| Formula | Space group | System | Functional | Remark | Result |
|---|---|---|---|---|---|
| Pb2Hg3SeTe4 | #71 | - | r2SCAN | - | density of states within about 0.2 eV of the Fermi energy 0.345 states/eV per atom |
| SrPdSb3 | #107 | - | WC | - | density of states within about 0.2 eV of the Fermi energy 0.424 states/eV per atom |
| FeCo7 | #123 | - | r2SCAN | - | density of states within about 0.2 eV of the Fermi energy 0.572 states/eV per atom; spin polarisation of the electronic states near the Fermi level -56.39 %; largest single-site spin moment (m_max) 2.886 Bohr magnetons; energy per atom referenced to the Fm-3m structure 2.19 meV per atom |
| Pd6Cu2B | #225 | +3% biaxial strain in the (001) plane | HSE06 | - | density of states within about 0.2 eV of the Fermi energy 0.259 states/eV per atom |
| MoPd3Rh5 | Imm2 | - | MS-PBEl | - | density of states within about 0.2 eV of the Fermi energy 0.935 states/eV per atom |
| MnCu2Ga | P4/mmm | - | HSE06 | not the ground state | density of states within about 0.2 eV of the Fermi energy 0.314 states/eV per atom; spin polarisation of the electronic states near the Fermi level -29.07 %; largest single-site spin moment (m_max) 4.107 Bohr magnetons |
| PdCo2Pt5Ni2 | P2/m | +1% uniaxial strain along [100] | HSE06 | - | density of states within about 0.2 eV of the Fermi energy 0.288 states/eV per atom; spin polarisation of the electronic states near the Fermi level -7.03 %; largest single-site spin moment (m_max) 2.475 Bohr magnetons; E_strained − E_unstrained 0.947 meV per atom; tension-positive uniaxial stress 2.133 GPa |
| In5PSb4 | Cmmm | at 1 GPa | HSE06 | - | density of states within about 0.2 eV of the Fermi energy 0.362 states/eV per atom |
| YAgCuCd | F-43m | - | r2SCAN | - | density of states within about 0.2 eV of the Fermi energy 0.653 states/eV per atom; mean magnitude of the group velocity on the Fermi surface 5.291 10⁵ m/s |
| In3CdBi | #11 | - | PBEsol | doubtful | density of states within about 0.2 eV of the Fermi energy 0.439 states/eV per atom |
| MnFeCo3Ni3 | #38 | - | r2SCAN | - | density of states within about 0.2 eV of the Fermi energy 0.672 states/eV per atom; spin polarisation of the electronic states near the Fermi level -58.88 %; largest single-site spin moment (m_max) 3.377 Bohr magnetons |
| Pd6Mg2B | #225 | - | LDA | - | density of states within about 0.2 eV of the Fermi energy 0.322 states/eV per atom |